First-principles data

interstitial C near the interface of SiO2 on 4H-SiC(1-100), 6.2 Å into the 4H-SiC from interface 2, bonded to 1 C + 2 Si at charge +2, bonded to 4 Si at charge -2 | TASK (remark: one site in one model; its depth differs with its charge; the same calculation in HSE06 missed its lab check) | effective correlation energy U for defect charge q = 0 0.70 eV
N on O's site in amorphous In-Ga-Zn oxide (In:Ga:Zn = 2:3:1), mean over 6 sites with 1 In + 2 Ga around the replaced O | HSE06 (remark: a learned potential made the glass; not checked against measurements, and a related check on crystals missed; a single hole may be bound too weakly) | effective U of the defect -0.05 eV
an O vacancy near the interface of amorphous Al2O3 on β-Ga2O3(-201), 5.0 Å into the amorphous Al2O3 from interface 1, at a site bonded to 3 Al | HSE06 (remark: one site in one model; a lower structure may be missing; this method missed its lab check) | effective correlation energy U for defect charge q = +1 -0.93 eV
interstitial Si near the interface of Si4O5N2 on Si(001), 1.6 Å deep in the Si from interface 1, bonds to 5 Si at charge +2 vs. 4 Si at charge -1 | r2SCAN (remark: one site in one model; the defect moves or rebonds away from this site; its depth differs with its charge; the same calculation in HSE06 missed its lab check) | effective correlation energy U for defect charge q = +1 0.31 eV
self-trapped holes (a peroxide at charge +2) in amorphous In-Ga oxide (In:Ga = 1:5), on atoms within a few Å of an O site at EV, originally with Ga neighbours at 1.77 Å and 1.78 Å | DD-PBE0 (remark: a learned potential made the glass; not checked against measurements, and a related check on crystals missed; a single hole may be bound too weakly; one site in one model) | effective U of the defect -0.55 eV
a Ga vacancy near the interface of pseudomorphic In0.5Ga0.5As on InP(001), 5.2 Å into the In0.5Ga0.5As from interface 1, at a site bonded to 4 As | HSE06 (remark: one site in one model; the defect moves or rebonds away from this site; not converged with the cell's size; a broken-symmetry spin state; this method missed its lab check) | effective correlation energy U for defect charge q = 0 -0.39 eV
interstitial Si near the interface of HfO2/SiO2 on Si(001), 1.7 Å into the amorphous SiO2 from interface 2, the first interface of SiO2 with HfO2, bonded to 2 O at charge +2, bonded to 3 O + 1 Si at charge 0 | HSE06 (remark: one site in one model; includes a wider rearrangement of the stack; the defect moves or rebonds away from this site; not converged with the cell's size; this method missed its lab check) | effective correlation energy U for defect charge q = +1 0.23 eV
Ga-site vacancy close to the interface of SiO2 on the polar GaN faces, d = 6.0 Å from interface 1 into GaN, (0001) Ga-face of GaN abutting SiO2, NN: 4 N | HSE06 (remark: one site in one model; not converged with the cell's size; an unsure charge correction; this method missed its lab check) | effective correlation energy U for defect charge q = -1 0.39 eV | effective correlation energy U for defect charge q = -2 0.39 eV